DFT results

formula, space group, case, functional, V/N [Å3/atom]
monoclinic MoW2NbSi8, "P2/m, monoclinic", biaxially strained by +1% in the (010) plane, PET-OMAD-S (machine-learned potential), 13.8